At the r²SCAN+rVV10 level, Cs2RbAsTe3 [C2/c, No. 15] shows a bulk modulus of 13 GPa. According to DFT-r2SCAN, Ir8Pt8BeSi7 [F-43m] has a bulk modulus of 255 GPa. According to r²SCAN+U, perovskite FeTiO3 [Pnma, No. 62] has a bulk modulus of 216 GPa. When FeTiO3 (ilmenite, R-3) is measured, the bulk modulus is 170 GPa. At the DFT-r2SCAN level, BiIn2GaO5 [P-6m2, No. 187] shows a bulk modulus of 157 GPa. According to DFT-r2SCAN, MgMnS2 [P-4m2] has a bulk modulus of 60 GPa. According to DFT-r2SCAN, Ho6WN6F6 [R-3, No. 148] has a bulk modulus of 98 GPa. According to DFT-r2SCAN, Ni2Cu5Al [P4/mmm, No. 123] has a bulk modulus of 172 GPa. According to r²SCAN+rVV10, Be5PoTe4 [I-4m2, No. 119] has a bulk modulus of 59 GPa. At the DFT-r2SCAN level, Pd2Cu3 [I4/mmm] shows a bulk modulus of 172 GPa. At the DFT-r2SCAN level, Sc12C5S7 [P2/m, No. 10] shows a bulk modulus of 126 GPa. At the r²SCAN+rVV10 level, GaAl4As5 [R3m, No. 160] shows a bulk modulus of 77 GPa. According to DFT-r2SCAN, Mo3NiB3 [Cmcm, No. 63] has a bulk modulus of 319 GPa.